ωB97M-V/SMD//B3LYP-D4 gives the fourth intermediate in the aqueous cleavage of the Si-N bond of Si(NH2)3-N(SiH3)2 (a cluster model of silicon nitride) by two HF (3 further explicit waters, etchant at 1 mol/L, its parts already together, associative path; at this point: adduct) a Si–N(leaving group) Wiberg bond index of 0.39, an IAO net charge q(Si) of the central atom of 1.78 e and a q<sub>IAO</sub>(leaving N) of -1.08 e.
ωB97M-V/SMD//B3LYP-D4 predicts that the fourth transition state in the aqueous cleavage of the Si-N bond of SiF3-N(SiH3)2 (a cluster model of silicon nitride) by NH2O⁻ (3 further explicit waters, etchant at 1 mol/L, associative path; at this point: Si-O forms) has a Si–N(leaving group) Wiberg bond index of 0.64, an IAO net charge q(Si) of the central atom of 1.91 e, a q<sub>IAO</sub>(leaving N) of -1.34 e and a Wiberg bond order (WBO) of the forming silicon–oxygen bond of 0.15.
ωB97M-V/SMD//B3LYP-D4 predicts that the first intermediate in the aqueous cleavage of the Si-N bond of Si(NHSiH3)2F-NHSiH3 (a cluster model of silicon nitride) by HF2⁻ with NH4⁺ (3 further explicit waters, etchant at 1 mol/L, its parts already together, associative path; at this point: adduct) has a Si–N(leaving group) Wiberg bond index of 0.76, an IAO net charge q(Si) of the central atom of 1.81 e and a q<sub>IAO</sub>(leaving N) of -1.17 e.
ωB97M-V/SMD//B3LYP-D4 predicts that the first transition state in the aqueous cleavage of the Si-N bond of SiH3-NHSiH3 (a cluster model of hydrogen-rich nitride or polysilazane) by water (3 further explicit waters, in pure water, associative path; at this point: Si-O forms and 4 H transfers) has a Si–N(leaving group) Wiberg bond index of 0.50, an IAO net charge q(Si) of the central atom of 0.92 e, a q<sub>IAO</sub>(leaving N) of -0.97 e and a Wiberg bond order (WBO) of the forming silicon–oxygen bond of 0.32.
ωB97M-V/SMD//B3LYP-D4 gives the third intermediate in the aqueous cleavage of the Si-N bond of Si(NH2)2(OH)-N(SiH3)2 (a cluster model of silicon nitride) by HF with H3O⁺ (3 further explicit waters, etchant at 1 mol/L, its parts already together, associative path; at this point: adduct) a Si–N(leaving group) Wiberg bond index of 0.64, an IAO net charge q(Si) of the central atom of 1.80 e, a q<sub>IAO</sub>(leaving N) of -1.33 e and a Wiberg bond order (WBO) of the new silicon–fluorine bond of 0.50.
ωB97M-V/SMD//B3LYP-D4 gives the silicon nitride cluster model Si(OH)<sub>3</sub>-NH<sub>2</sub> in the second intermediate state of its H<sub>2</sub>SO<sub>4</sub>-facilitated Si–N hydrolysis in water (3 further explicit waters, etchant at 1 mol/L, its parts already together, associative path; at this point: adduct) a Si–N(leaving group) Wiberg bond index of 0.42, an IAO net charge q(Si) of the central atom of 1.87 e and a q<sub>IAO</sub>(leaving N) of -0.77 e.
ωB97M-V/SMD//B3LYP-D4 gives the third transition state for Si–N bond cleavage by aqueous HF in the silicon nitride cluster model Si(NHSiH<sub>3</sub>)(NH<sub>2</sub>)<sub>2</sub>-NHSiH<sub>3</sub> (3 further explicit waters, etchant at 1 mol/L, associative path; at this point: H transfer) a Si–N(leaving group) Wiberg bond index of 0.42, an IAO net charge q(Si) of the central atom of 1.76 e and a q<sub>IAO</sub>(leaving N) of -0.95 e.
ωB97M-V/SMD//B3LYP-D4 predicts that the seventh transition state in the aqueous cleavage of the Si-N bond of Si(NH2)2F-NHSiH3 (a cluster model of silicon nitride) by H2SO4 (3 further explicit waters, etchant at 1 mol/L, its parts already together, associative path; at this point: Si-N breaks) has a Si–N(leaving group) Wiberg bond index of 0.04, an IAO net charge q(Si) of the central atom of 1.89 e and a q<sub>IAO</sub>(leaving N) of -1.03 e.
ωB97M-V/SMD//B3LYP-D4 predicts that the fifth intermediate in the aqueous cleavage of the Si-N bond of Si(NH2)F2-NH2 (a cluster model of silicon nitride) by F⁻ (3 further explicit waters, etchant at 1 mol/L, associative path; at this point: adduct) has a Si–N(leaving group) Wiberg bond index of 0.46, an IAO net charge q(Si) of the central atom of 1.92 e, a q<sub>IAO</sub>(leaving N) of -0.79 e and a Wiberg bond order (WBO) of the new silicon–oxygen bond of 0.58.
ωB97M-V/SMD//B3LYP-D4 predicts that the third intermediate in the aqueous cleavage of the Si-N bond of SiH(NH2)2-NHSiH3 (a cluster model of hydrogen-rich nitride or polysilazane) by water (helped by H3PO4) (3 further explicit waters, etchant at 1 mol/L, associative path; at this point: adduct) has a Si–N(leaving group) Wiberg bond index of 0.66, an IAO net charge q(Si) of the central atom of 1.49 e and a q<sub>IAO</sub>(leaving N) of -1.17 e.
ωB97M-V/SMD//B3LYP-D4 gives the second TS of H<sub>3</sub>PO<sub>4</sub>-promoted hydrolytic Si–N bond scission in aqueous Si(NH<sub>2</sub>)<sub>3</sub>-NHSi(NH<sub>2</sub>)<sub>3</sub> (a molecular model of silicon nitride) (3 further explicit waters, etchant at 1 mol/L, associative path; at this point: H transfer) a Si–N(leaving group) Wiberg bond index of 0.67, an IAO net charge q(Si) of the central atom of 1.71 e and a q<sub>IAO</sub>(leaving N) of -1.20 e.
ωB97M-V/SMD//B3LYP-D4 predicts that the second transition state in the aqueous cleavage of the Si-N bond of Si(NH2)2-NH in the ring Si(NH2)2NH(SiH2NH)2 (a cluster model of silicon nitride) by F⁻ (3 further explicit waters, etchant at 1 mol/L, associative path; at this point: H transfer) has a Si–N(leaving group) Wiberg bond index of 0.72, an IAO net charge q(Si) of the central atom of 1.74 e and a q<sub>IAO</sub>(leaving N) of -1.18 e.
ωB97M-V/SMD//B3LYP-D4 gives the fourth transition state in the aqueous cleavage of the Si-N bond of Si(NH2)F2-NH2 (a cluster model of silicon nitride) by HF2⁻ (3 further explicit waters, etchant at 1 mol/L, associative path; at this point: Si-N breaks) a Si–N(leaving group) Wiberg bond index of 0.08, an IAO net charge q(Si) of the central atom of 1.98 e and a q<sub>IAO</sub>(leaving N) of -0.85 e.
ωB97M-V/SMD//B3LYP-D4 gives the third transition state in the aqueous cleavage of the Si-N bond of Si(OSiH3)(NH2)2-NHSiH3 (a cluster model of silicon oxynitride) by acid hydrolysis with H3O⁺ (3 further explicit waters, etchant at 1 mol/L, associative path; at this point: 2 H transfers) a Si–N(leaving group) Wiberg bond index of 0.78, an IAO net charge q(Si) of the central atom of 1.77 e and a q<sub>IAO</sub>(leaving N) of -1.17 e.
ωB97M-V/SMD//B3LYP-D4 gives the fourth transition state in the aqueous cleavage of the Si-N bond of Si(NH2)3-NHSiH3 (a cluster model of silicon nitride) by HF with H3PO4 (3 further explicit waters, etchant at 1 mol/L, its parts already together, associative path; at this point: H transfer) a Si–N(leaving group) Wiberg bond index of 0.68, an IAO net charge q(Si) of the central atom of 1.78 e and a q<sub>IAO</sub>(leaving N) of -1.20 e.
ωB97M-V/SMD//B3LYP-D4 predicts that the second intermediate in the aqueous cleavage of the Si-N bond of SiF3-N(SiH3)2 (a cluster model of silicon nitride) by HF with H3PO4 (3 further explicit waters, etchant at 1 mol/L, its parts already together, associative path; at this point: adduct) has a Si–N(leaving group) Wiberg bond index of 0.47, an IAO net charge q(Si) of the central atom of 2.05 e and a q<sub>IAO</sub>(leaving N) of -1.11 e.
ωB97M-V/SMD//B3LYP-D4 predicts that the second transition state (TS2) in the mechanism by which HF cleaves the Si–N bond of Si(CH<sub>2</sub>SiH<sub>3</sub>)(OH)<sub>2</sub>-NHSiH<sub>3</sub> (a cluster representing SiCN) in water (3 further explicit waters, etchant at 1 mol/L, associative path; at this point: Si-N breaks) has a Si–N(leaving group) Wiberg bond index of 0.18, an IAO net charge q(Si) of the central atom of 1.85 e and a q<sub>IAO</sub>(leaving N) of -0.98 e.
ωB97M-V/SMD//B3LYP-D4 predicts that the first intermediate in the aqueous cleavage of the Si-N bond of Si(NH2)2F-NHSiH3 (a cluster model of silicon nitride) by OH⁻ (2 further explicit waters, etchant at 1 mol/L, associative path; at this point: adduct) has a Si–N(leaving group) Wiberg bond index of 0.72, an IAO net charge q(Si) of the central atom of 1.79 e, a q<sub>IAO</sub>(leaving N) of -1.19 e and a Wiberg bond order (WBO) of the new silicon–oxygen bond of 0.56.
ωB97M-V/SMD//B3LYP-D4 predicts that the initial intermediate in the aqueous H₃PO₄-mediated hydrolysis of the Si-N linkage in Si(NH₂)₃-NHSi(OH)₃ (a molecular model of silicon nitride) (3 further explicit waters, etchant at 1 mol/L, associative path; at this point: adduct) has a Si–N(leaving group) Wiberg bond index of 0.77, an IAO net charge q(Si) of the central atom of 1.73 e, a q<sub>IAO</sub>(leaving N) of -1.19 e and a Wiberg bond order (WBO) of the new silicon–oxygen bond of 0.48.
ωB97M-V/SMD//B3LYP-D4 predicts that the second intermediate in the aqueous cleavage of the Si-N bond of Si(OH)3-N(SiH3)2 (a cluster model of silicon nitride) by water (helped by ethylenediamine) (3 further explicit waters, etchant at 1 mol/L, associative path; at this point: adduct) has a Si–N(leaving group) Wiberg bond index of 0.37, an IAO net charge q(Si) of the central atom of 1.84 e and a q<sub>IAO</sub>(leaving N) of -1.12 e.
ωB97M-V/SMD//B3LYP-D4 gives the second transition state in the aqueous cleavage of the Si-N bond of Si(NH2)3-NH2 (a cluster model of silicon nitride) by water (helped by HF) (3 further explicit waters, etchant at 1 mol/L, associative path; at this point: 2 H transfers) a Si–N(leaving group) Wiberg bond index of 0.43, an IAO net charge q(Si) of the central atom of 1.71 e and a q<sub>IAO</sub>(leaving N) of -0.77 e.
ωB97M-V/SMD//B3LYP-D4 gives the fourth transition state in the aqueous cleavage of the Si-N bond of Si(NH2)3-N(CH3)SiH3 (a cluster model of SiCN) by water (3 further explicit waters, in pure water, associative path; at this point: Si-N breaks) a Si–N(leaving group) Wiberg bond index of 0.23, an IAO net charge q(Si) of the central atom of 1.71 e and a q<sub>IAO</sub>(leaving N) of -0.81 e.
ωB97M-V/SMD//B3LYP-D4 gives the third transition state for H<sub>3</sub>PO<sub>4</sub>-assisted hydrolysis of the Si–N bond in the silicon nitride cluster model Si(NHSiH<sub>3</sub>)<sub>2</sub>(OH)-NHSiH<sub>3</sub> in aqueous solution (3 further explicit waters, etchant at 1 mol/L, associative path; at this point: Si-O forms) a Si–N(leaving group) Wiberg bond index of 0.51, an IAO net charge q(Si) of the central atom of 1.75 e, a q<sub>IAO</sub>(leaving N) of -0.94 e and a Wiberg bond order (WBO) of the forming silicon–oxygen bond of 0.07.
ωB97M-V/SMD//B3LYP-D4 gives the third intermediate in the aqueous cleavage of the Si-N bond of Si(NH2)2F-NHSiH3 (a cluster model of silicon nitride) by H3PO4 (4 further explicit waters, etchant at 1 mol/L, associative path; at this point: adduct) a Si–N(leaving group) Wiberg bond index of 0.69, an IAO net charge q(Si) of the central atom of 1.81 e and a q<sub>IAO</sub>(leaving N) of -1.20 e.
ωB97M-V/SMD//B3LYP-D4 predicts that the fourth transition state in the aqueous cleavage of the Si-N bond of Si(NHSiH3)F2-NHSiH3 (a cluster model of silicon nitride) by water (helped by H3PO4) (3 further explicit waters, etchant at 1 mol/L, associative path; at this point: Si-O forms) has a Si–N(leaving group) Wiberg bond index of 0.52, an IAO net charge q(Si) of the central atom of 1.93 e, a q<sub>IAO</sub>(leaving N) of -0.94 e and a Wiberg bond order (WBO) of the forming silicon–oxygen bond of 0.06.
ωB97M-V/SMD//B3LYP-D4 gives the first transition state in the aqueous cleavage of the Si-N bond of Si(OH)2-NH in the ring Si(OH)2NH(SiH2NH)2 (a cluster model of silicon nitride) by HF with H3O⁺ (3 further explicit waters, etchant at 1 mol/L, its parts already together, associative path; at this point: Si-F forms) a Si–N(leaving group) Wiberg bond index of 0.52, an IAO net charge q(Si) of the central atom of 1.85 e, a q<sub>IAO</sub>(leaving N) of -0.95 e and a Wiberg bond order (WBO) of the forming silicon–fluorine bond of 0.15.
ωB97M-V/SMD//B3LYP-D4 predicts that the intermediate in the aqueous cleavage of the Si-N bond of Si(NHSiH3)2(OH)-NHSiH3 (a cluster model of silicon nitride) by HF with acetic acid (3 further explicit waters, etchant at 1 mol/L, its parts already together, associative path; at this point: adduct) has a Si–N(leaving group) Wiberg bond index of 0.37, an IAO net charge q(Si) of the central atom of 1.79 e, a q<sub>IAO</sub>(leaving N) of -0.94 e and a Wiberg bond order (WBO) of the new silicon–fluorine bond of 0.47.
ωB97M-V/SMD//B3LYP-D4 gives the first intermediate formed when OH⁻ cleaves the Si-N bond of Si(NH<sub>2</sub>)F<sub>2</sub>-NH<sub>2</sub> (a silicon nitride model cluster) in water (3 further explicit waters, etchant at 1 mol/L, associative path; at this point: adduct) a Si–N(leaving group) Wiberg bond index of 0.72, an IAO net charge q(Si) of the central atom of 1.87 e, a q<sub>IAO</sub>(leaving N) of -1.01 e and a Wiberg bond order (WBO) of the new silicon–oxygen bond of 0.69.
ωB97M-V/SMD//B3LYP-D4 predicts that intermediate 1 for Si-N cleavage of Si(NH<sub>2</sub>)<sub>2</sub>F-NHSiH<sub>3</sub> (Si3N4 cluster model) by H<sub>3</sub>PO<sub>4</sub> in aqueous solution (3 further explicit waters, etchant at 1 mol/L, associative path; at this point: adduct) has a Si–N(leaving group) Wiberg bond index of 0.79, an IAO net charge q(Si) of the central atom of 1.81 e, a q<sub>IAO</sub>(leaving N) of -1.18 e and a Wiberg bond order (WBO) of the new silicon–oxygen bond of 0.59.
ωB97M-V/SMD//B3LYP-D4 gives the third intermediate in the aqueous cleavage of the Si-N bond of Si(NH2)3-N(CH3)SiH3 (a cluster model of SiCN) by acid hydrolysis with H3O⁺ (3 further explicit waters, etchant at 1 mol/L, associative path; at this point: adduct) a Si–N(leaving group) Wiberg bond index of 0.71, an IAO net charge q(Si) of the central atom of 1.74 e, a q<sub>IAO</sub>(leaving N) of -1.03 e and a Wiberg bond order (WBO) of the new silicon–oxygen bond of 0.76.
ωB97M-V/SMD//B3LYP-D4 gives the fourth transition state in the aqueous cleavage of the Si-N bond of SiF2-NH in the ring SiF2NH(SiH2NH)2 (a cluster model of silicon nitride) by acid hydrolysis with H3O⁺ (3 further explicit waters, etchant at 1 mol/L, associative path; at this point: H transfer) a Si–N(leaving group) Wiberg bond index of 0.62, an IAO net charge q(Si) of the central atom of 1.93 e and a q<sub>IAO</sub>(leaving N) of -1.09 e.
ωB97M-V/SMD//B3LYP-D4 gives the second transition state in the aqueous cleavage of the Si-N bond of SiF-NH at a corner of the cage Si4(NH)6, whose other corners bear H (a cluster model of silicon nitride) by acid hydrolysis with H3O⁺ (3 further explicit waters, etchant at 1 mol/L, associative path; at this point: Si-N breaks and 3 H transfers) a Si–N(leaving group) Wiberg bond index of 0.20, an IAO net charge q(Si) of the central atom of 1.86 e and a q<sub>IAO</sub>(leaving N) of -0.99 e.